Simulation summary

1. SiO₂ (amorphous, 4.1 surface OH per nm²), C atom (bonded to H and 2 C; one of 4 alike) of intact adsorbed MgCp2, coverage 0.69 per nm²: r2SCAN+rVV10 (remark: one small patch, and a learned potential made the glass; the surface is metastable, as it has a lower form; partly dissociated, with a bond stretched by over 18%) bond length C-H 1.08 Å, shortest bond length C-C 1.40 Å, longest bond length C-C 1.43 Å, height above the adsorbate-free surface's top heavy atom 2.2 Å
2. dimerized Si(100) (2×1) with a monolayer of H, one on each dimer atom, C atom (in C5H9O2; bonded to H, O and 2 C) of reacted acetylacetone (enol) (turned into C5H9O2 (with H from the slab, on Si)), coverage 0.85 per nm²: r2SCAN+rVV10 (remark: other products may be lower) bond length C-H 1.10 Å, bond length C-O 1.46 Å, shortest bond length C-C 1.50 Å, longest bond length C-C 1.52 Å, height above the adsorbate-free surface's top heavy atom 1.8 Å
3. bare Mo(110), C atom (in C5H13O2Si; bonded to 2 H and 2 C) of reacted Si(nPr)(OMe)3 (split into C5H13O2Si (on Mo) and CH3O (on Mo)), coverage 0.65 per nm²: r2SCAN+rVV10 (remark: other products may be lower) bond length C-H 1.10 Å, shortest bond length C-C 1.52 Å, longest bond length C-C 1.53 Å, height above the adsorbate-free surface's top heavy atom 3.5 Å
4. hydroxylated monoclinic HfO2(-111), with 2.3 terminal OH and 2.3 bridging OH per nm², C atom (bonded to 3 H and C) of intact adsorbed BuOH, coverage 0.76 per nm²: r2SCAN+rVV10 bond length C-H 1.09 Å, bond length C-C 1.52 Å, height above the adsorbate-free surface's top heavy atom 2.4 Å
5. Ru(0001)-(1×1)-H with H in all fcc hollows, C atom (bonded to H and 2 N; C-N 1.33 to 1.35 Å) of intact adsorbed 1,2,4-triazole, coverage 0.99 per nm²: r2SCAN+rVV10 bond length C-H 1.08 Å, height above the adsorbate-free surface's top heavy atom 3.4 Å
6. gaseous (diethylamino)trimethylsilane (SiMe3(NEt2)), C atom (bonded to 3 H and C; one of 2 alike), isolated molecule: r2SCAN+rVV10 bond length C-H 1.09 Å, bond length C-C 1.53 Å
7. hydroxylated wurtzite ZnO(0001), with 5.6 bridging OH per nm², C atom (in C4H10Ga; bonded to 3 H and C; one of 2 alike) of the adsorbed product of the step O-H* + GaEt3 → O-GaEt2* + C2H6, coverage 0.92 per nm²: r2SCAN+rVV10 (remark: the slab has an unscreened polarization field; the product may have lower forms) bond length C-H 1.10 Å, bond length C-C 1.53 Å, height above the adsorbate-free surface's top heavy atom 1.8 Å
8. Ge(100)-(2×1) slab with one OH at the same end of every dimer in a row and one H at the opposite end, C atom (in C3H9Si; bonded to 3 H and Si; one of 3 alike) of the adsorbed product of the step O-H* + SiMe3(NMe2) → O-SiMe3* + HNMe2, coverage 0.78 per nm²: r2SCAN+rVV10 (remark: the product may have lower forms) bond length C-H 1.09 Å, bond length C-Si 1.86 Å, height above the adsorbate-free surface's top heavy atom 1.6 Å